Simulation summary

BiAcTe [I4/mmm] by DFT (r2SCAN) → density 8.73 g/cm^3, formation energy with respect to competing phases 13 meV per atom, crystal binding energy relative to isolated atoms 4.12 eV/atom, DOS(E$_F$) 0.07 per eV per atom
YbZnGe [P63/mmc] by DFT (r2SCAN) → atomic volume 20 Å³ per atom